First-principles data

Within BEEF-vdW, a neutral Al vacancy (VAl) (11-fold site) in CaPd$_4$Al$_6$ [P$\bar{6}$m2] (33-atom supercell, referenced to the pure elements) (remark: doubtful: it includes the strain energy of another functional's geometry) is found to have a formation energy of 1.61 eV. Within r2SCAN meta-GGA, a neutral Ti-on-Mn antisite in AgMnTiS4 [Imma] (28-atom cell, from the pure elements) (remark: doubtful: it includes the strain energy of another functional's geometry) is found to have a formation energy of -1.94 eV. Within SG4, a neutral In vacancy (VIn) in Nb$_2$In [I4/mmm] (27-site supercell, μ_Nb at the Nb-rich limit) (remark: doubtful: it includes the strain energy of another functional's geometry) is found to have a formation energy of 3.62 eV. Within PET-OMAD-S (machine-learned potential), a neutral Ge vacancy (site 6 of 13) in Sn3Ge13 [Cm] (48-atom cell, Ge-rich) is found to have a formation energy of 1.84 eV. The neutral Li interstitial ($\mathrm{Li_{i}}$) in CsAgPSe$_3$ [P2$_1$/c] (24-atom supercell, referenced to the pure elements) was studied in rev-vdW-DF2 (remark: doubtful: it includes the strain energy of another functional's geometry), where its formation energy equals -0.55 eV. Within HSE06 hybrid DFT, the neutral O interstitial ($\mathrm{O_{i}}$) in RaHfS$_3$ [Amm2] (30-atom supercell, referenced to the pure elements) (remark: doubtful: it includes the strain energy of another functional's geometry) is found to have a formation energy of -0.90 eV. The neutral O interstitial ($\mathrm{O_{i}}$) in Ca$_2$N [R$\bar{3}$m] (36-site supercell, μ_N at the N-rich limit) was studied in DFT-LDA (remark: doubtful: it includes the strain energy of another functional's geometry), where its formation energy equals -4.78 eV. Within r2SCAN meta-GGA, a neutral Pt vacancy (site 3 of 4) in Nb2Pt9Al [P4/mmm] (24-atom cell, from the pure elements) is found to have a formation energy of 1.93 eV. Within r2SCAN meta-GGA, a neutral K vacancy (VK) (site 1 of 2) in KSe [P$\bar{6}$2m] (36-site supercell, μ_K at the K-rich limit) is found to have a formation energy of 3.08 eV. Within r2SCAN+SOC, a neutral Ge vacancy (VGe) (next to 1 Ge, 4 Si and 5 W) in W$_3$MoGe$_4$Si$_4$ [P4mm] (48-atom supercell, referenced to the pure elements) (remark: doubtful: it includes the strain energy of another functional's geometry) is found to have a formation energy of 1.63 eV. Within r2SCAN+D3(BJ), a neutral Zn antisite on the Te site (ZnTe) (site 3 of 3) in ordered Cd$_{0.6}$Zn$_{0.4}$Te [I$\bar{4}$m2] (30-atom supercell, referenced to the pure elements) (remark: doubtful: it includes the strain energy of another functional's geometry) is found to have a formation energy of 3.51 eV. Within r2SCAN meta-GGA, a neutral Ca vacancy in Ca2Rh3AlSi4 [P-4m2] (30-atom cell, from the pure elements) is found to have a formation energy of 3.57 eV.